At the r²SCAN+rVV10 level, the band of the O-H stretch of weakly hydrogen-bonded OH bonded to Si (the lower in wavenumber of 2 such; 2 modes per cell) at the reacting site before the step O-H* + SiMe3(OMe) → O-SiMe2(OMe)* + CH4 on α-cristobalite SiO2(101) surface with 4.9 single silanol groups per nm² (slab model with a cell area of 1.6 nm²) (remark: not checked against measurements) shows an infrared intensity per cell for polarization perpendicular to the surface of 36 km/mol.